Calculated properties

## ZnInScSe3 (P21/m)
r²SCAN results
average electron effective mass: 0.74 mₑ

## NiPt2Ti3Ge3 (P3m1)
GGA-PBEsol results
average electron effective mass: 1.88 mₑ